DFT results

Compound & Symmetry & Functional & Result \\
\hline
CrSeS & P6₃mc, no. 186 & r2SCAN+rVV10 & mean phonon frequency ⟨ω⟩ for Cr atoms 261 1/cm; mean phonon frequency ⟨ω⟩ for Se atoms 160 1/cm; mean phonon frequency ⟨ω⟩ for S atoms 274 1/cm \\
RbEuSiS₄ & P2₁2₁2₁, no. 19 & r2SCAN+rVV10 & phonon band centre 210 1/cm; Debye temperature from the mean lattice vibrational frequency 402 K; widest phononic band gap 125 1/cm; zero-point energy (ZPE) 39.0 meV per atom; specific heat at constant volume at 298 K 0.396 J/(g K) \\